First-principles data

When Ca4Al2Si2O11 (R-3c, no. 167) is calculated with DD-RSH-CAM, the theoretical band gap is 8.37 eV.

We ran DFT (r2SCAN) on LiCu (Fd-3m, no. 227) and found that its density is 4.67 g/cm³, its energy above competing phases is 43 meV/atom, its cohesive energy is 2.73 eV/atom and its states at Fermi level is 0.34 per eV per atom.

When CuZn2AlSe4 (I-42m, no. 121) is calculated with an optimally tuned hybrid (PBE-based), the tuned share of exact exchange at short range is 35.0 % and the spread of the Wannier function that it's tuned on is 2.85 Å².

We ran DFT (r2SCAN) on the LaGeS3(011) surface (P21/c, no. 14) and found that its surface energy is 0.41 J/m2.